DFT results

Calculations on the band of the B-O stretch of O bonded to B and Si (one mode per cell) at the reacting site after the step O-SiMe3* + BCl3 → O-BCl2* + SiMe3Cl (earlier: SiMe3(NMe2) binds at O-H and loses NMe2 as HNMe2) on α-cristobalite SiO<sub>2</sub>(101) with a single-silanol density of 4.9 nm⁻² (slab model with a cell area of 1.6 nm²) with r²SCAN+rVV10 (remark: not checked against measurements; the product may have lower forms) yield an infrared intensity (per cell, field normal to the surface) of 390 km/mol.